Calculated properties

Ca4ScZn5 (P4/mmm), (001) surface, ending in Zn over Ca, Zn, Ca and Zn and, on the other side, ending in Ca over Zn; r2SCAN; mean surface energy γ: 1.01 J/m2; mean tensile surface stress τ (in-plane average): 0.6 N/m
SrGaGeH (P3m1), (01-11) facet, outermost layer Ga, subsurface Sr and, on the other side, outermost layer H, subsurface Ge; r2SCAN; mean surface energy γ: 0.98 J/m2; mean tensile surface stress τ (in-plane average): 0.4 N/m